First-principles data

optB88-vdW//rev-vdW-DF2 gives atomic O adsorbed on Ru(10-15) precovered with 1.8 acac per nm² (1.69 nm² cell, acac: acetylacetonate) (remark: the same calculation in rev-vdW-DF2 missed its lab check on clean surfaces; the clean surface's cell may differ in width) a ΔE_ads relative to the clean surface (positive = weaker adsorption) of -0.19 eV.
rev-vdW-DF2 predicts that the band of the Hf-O stretch of OH bonded to Hf (one mode per cell) at the reacting site before the step Hf-O-H* + Zr(NMe2)4 → Hf-O-Zr(NMe2)3* + HNMe2 (earlier: HfCl4 binds at O-H and loses Cl as HCl, then H2O replaces the grafted group's Cl with OH, releasing HCl (three times)) on α-cristobalite SiO₂(101) surface with 4.9 single silanol groups per nm² (A_cell = 1.6 nm²) (remark: such values missed their lab check in r2SCAN+rVV10; less sure, as it couples to atoms that were held) has a harmonic frequency of 685 cm^-1.